First-principles data

At the HSE06 level, A15 RhNb₃ shows a mean density of states in a window of roughly ±0.2 eV centred on E_F of 0.338 states/eV per atom. According to PBEsol, Al₂CuTi (P4/mmm) (on the lattice of ScCuAl2) (remark: without LO-TO splitting) has a maximum zone-center phonon frequency (no LO-TO splitting) of 323 cm-1. According to LDA, Sb₂CrO₂S₃ (I4/mmm) has a total magnetic moment per atom of 0.35 μB/atom. At the PET-OMAD-S (machine-learned potential) level, PbS₂ (I4/mcm) (+3.6% uniaxial strain along [100]) shows an energy relative to the unstrained structure of 3.983 meV atom⁻¹ and a longitudinal stress in uniaxial tension (+) or compression (−) of 1.530 GPa. According to PBEsol, LiAl2TaO6 (Pnnm) has a mean atomic volume of 9.8 Å³/atom. At the r2SCAN level, GaTi₂N (R3̄m) (at 5 GPa) shows a mean density of states in a window of roughly ±0.2 eV centred on E_F of 0.379 states/eV per atom and a ⟨v_F⟩ of 3.725 10⁵ m/s. At the PBEsol level, GeSe₂ (I4/mcm) (on the lattice of PbSe2) (remark: doubtful: differences from other cells or methods may come from unequal k-meshes, smearings or other settings; without LO-TO splitting) shows a maximum zone-center phonon frequency (no LO-TO splitting) of 227 cm-1. At the LDA level, Kr (Pm-3n) (at 1.5 GPa) shows a calculated minimum direct band gap of 6.491 eV. In the lab, Kr (solid, Fm-3m) at ambient pressure shows a band gap of 11.7 eV (20 K, optical absorption).